Simulation summary

## bare Ta(110) surface, etch step CH3F(g) → CH3 (on 3 Ta) + F (on 3 Ta) (CH3F breaking its C-F bond), 1.23 nm² cell
r2SCAN+rVV10 results
fluorine-carbon distance in the transition-state geometry, for the bond that breaks: 1.74 Å
lower bound on the imaginary-mode wavenumber of the transition state: 859 1/cm